Within r2SCAN molecular dynamics, the recoil ejection of HBr from the surface of HBr-modified monoclinic HfO2(-111) (6.9 HBr/nm², starting from the bare surface) (kick along the outward normal to the group HBr as a whole, which has no covalent bonds to the surface and whose Br is outermost, 1.31 nm² cell at 0 K, one trajectory after a recoil of 0.3131 eV) is found to have a normal component of the HBr kinetic energy after 61.3 fs of 0.25 eV, a normal component of the HBr kinetic energy after 131.8 fs of 0.17 eV and a normal component of the HBr kinetic energy after 220.3 fs of 0.11 eV.